r²SCAN predicts that platinum (Pt) in Fm-3m (sheared along [110] on (001), cell otherwise free to relax) (remark: a lower, probably false magnetic state was set aside) has a ρv² of the slowest elastic wave under 3.5% shear strain of 12.7 GPa. r²SCAN gives TiN in Fm-3m (in tension along [221], other stresses relaxed) (remark: past the first instability in r2SCAN) an effective elastic modulus of the slowest sound wave at tensile strain ε = 15% of 48.2 GPa and an effective elastic modulus of the slowest sound wave at tensile strain ε = 22.5% of -3.0 GPa. r²SCAN predicts that rhodium (Rh) in Fm-3m (uniaxial tension along [100] superimposed on a constant hydrostatic tensile stress of 2 GPa, other stress components relaxed, stress and strain relative to the hydrostatic state) (remark: run without spin, though a magnetic state lies lower at the highest stress) has an effective elastic modulus of the slowest sound wave at tensile strain ε = 10% of 77.1 GPa.